A 2D form of 3R-tantalum disulphide (4 layers) was studied in WC, where its electronic DOS in a window of about ±0.2 eV centered on the Fermi energy equals 0.732 states/eV per atom.

Within DFT-LDA, neutral interstitial Cu in magnesium cobalt sulfide (MgCo₂S₄) (#227) (28-atom cell) (remark: doubtful: the moment doesn't fit the electron count, so bands are partly filled on this k-mesh) is found to have a cell spin magnetic moment of 0.553 μ_B and a max. atomic spin moment m_s of 0.350 μ_B.